Computed values

[r2SCAN meta-GGA] an extra Ni atom in amorphous Y2Si2O7, charge 0, mean over cells' lowest sites (remark: this method missed its lab check; a learned potential made the glass): nearest-neighbour distance from Ni = 1.88 Å
[r2SCAN meta-GGA] aluminium nitride in #186, Al-site Ni at an a+c mixed threading dislocation (TMD), b = 1/3⟨11-23⟩, line direction [0001], slip plane (1-100), lowest-energy core found, one defect every 10.0 Å along the line: nearest-neighbor distance of Ni at the dislocation core, charge state -1 = 1.89 Å, Löwdin Q(Ni), core site, charge state -1 = 1.12 e, m_Hirshfeld(Ni) at the dislocation core, q = -1 = 1.38 Bohr magnetons, distance of the lowest-energy site from the dislocation core centre, charge state -1 = 4.3 Å, excess Voronoi volume of its most stable site in the clean dislocation core, for charge state -1 = 6.3 %